According to r2SCAN meta-GGA, Ga incorporated on the Si sublattice (GaSi) in RhTi2Si2 [P4/mbm] (1-in-12 replacement) has a DOS near E_F (about ±0.4 eV) of 0.514 states/eV per atom.

According to r2SCAN meta-GGA, PbSnSi4Ge6 [C2] has an atomic volume of 23.8 Å³ per atom.

According to r2SCAN meta-GGA, BiSb3Te6 [Imm2] has an E_form of 0.02 eV atom⁻¹.

According to PET-OMat-S (machine-learned potential), a (11-20)-oriented surface of NiTi3S6 [R-3] (film thickness 11.5 Å) has a specific surface energy of 0.50 J/m^2.